First-principles data

Ge at the Te position (GeTe) in cinnabar HgTe (doped with 16.7% germanium) was studied in DFT (r2SCAN), where its calculated HOMO-LUMO energy gap ΔE_HL equals 0.000 eV.
Sn substituting for Ta in Ba2BiTaO6 in R-3 (1 in 4) was studied in DFT (PBEsol), where its calculated HOMO-LUMO energy gap ΔE_HL equals 0.000 eV.
Within hybrid DFT (HSE06), Fe substituting for Si in orthorhombic SiS2 in Ibam (1 in 16) is found to have a calculated HOMO-LUMO energy gap ΔE_HL of 0.965 eV, a net spin magnetic moment per cell of 4 μB and a largest on-site spin moment of 3.427 μB.
Within DFT (PBEsol), Se at the P position (SeP) in trigonal Ga₃InPAs₃ in P3m1 (substituted fraction x = 1/4) is found to have a calculated HOMO-LUMO energy gap ΔE_HL of 0.000 eV.
Zn at the Mg position (ZnMg) in cubic Ga₂MgCa in Fm3̄m (substituted fraction x = 1/8) was studied in hybrid DFT (HSE06), where its calculated HOMO-LUMO energy gap ΔE_HL equals 0.000 eV.
Co substituting for Nb in NbTe4 in C2/c (1 in 6) was studied in N12 (remark: doubtful: the moment doesn't fit the electron count, so bands are partly filled on this k-mesh), where its calculated HOMO-LUMO energy gap ΔE_HL equals 0.000 eV.
Within hybrid DFT (HSE06), a neutral K-site vacancy (VK) in hexagonal LaKO₂ in P6₃/mmc (cell size N_atoms = 32) is found to have a calculated HOMO-LUMO energy gap ΔE_HL of 0.000 eV, a net spin magnetic moment per cell of 1 μB and a largest on-site spin moment of 0.076 μB.
Ti at the Ir position (TiIr) in cubic IrNaK₂H₆ in Fm3̄m (substituted fraction x = 1/4) was studied in DD-PBE0, where its calculated HOMO-LUMO energy gap ΔE_HL equals 4.364 eV, its net spin magnetic moment per cell equals 1 μB and its largest on-site spin moment equals 0.868 μB.
A neutral As-site vacancy (VAs) (site 3 of 3) in rhombohedral Al₄GaP₂As₃ in R3m (cell size N_atoms = 70) was studied in DFT (PBEsol), where its calculated HOMO-LUMO energy gap ΔE_HL equals 0.000 eV.
Zn at the Pd position (ZnPd) in L12 SnPd₃ (substituted fraction x = 1/24) was studied in hybrid DFT (HSE06), where its calculated HOMO-LUMO energy gap ΔE_HL equals 0.000 eV.
cubic TiTlCs₂Cl₆ in Fm3̄m was studied in hybrid DFT (HSE06), where its calculated HOMO-LUMO energy gap ΔE_HL equals 2.643 eV and its largest on-site spin moment equals 0.892 μB.
kesterite SnZnCu₂Se₄ was studied in r²SCANh, where its calculated HOMO-LUMO energy gap ΔE_HL equals 0.742 eV.